First-principles data

## titanite-type CaGe₂O₅ (C2/c), temperature: 600 K
DFT-r2SCAN results
median free path of the heat carriers: 11 nm
v_median of heat-carrying phonons: 3.8 km s⁻¹
median relaxation time of heat-carrying phonons: 2.3 ps